Computed values

When a GeV<sub>2</sub>O<sub>4</sub>F<sub>2</sub>(110) slab [Pnma, no. 62] (O termination above V, from the bulk band edges) is calculated with r²SCAN+U, the ionisation energy is 5.49 eV. We ran HSE06 on a MgBiO<sub>3</sub>(010) slab [P2<sub>1</sub>/c, no. 14] (O termination above 2 O, from the bulk band edges) and found that its ionisation energy is 6.33 eV. We ran HSE06 on the (001) face of AlBi₂Se₂BrCl₄ [P-1] (outermost layer a half layer of Cl, subsurface Al, 2 Cl, a half layer of Cl and Se, from the bulk band edges) and found that its ionisation energy is 8.05 eV. We ran r²SCAN+U on the (001) surface of V3O5 [P2/c] (ending in half a plane of O over 2 O, 2 V, 2 O, 2 V, 2 O, 2 V, 2 O, 2 O, 2 O, 2 V and 2 O, from the bulk band edges) and found that its ionisation energy is 5.11 eV.